DFT results

[MEAM (force field)] CoV in Pm-3m, +1% uniaxial strain along [110]: elastic strain energy = 0.794 meV/atom, σ (uniaxial, tension positive) = 2.236 GPa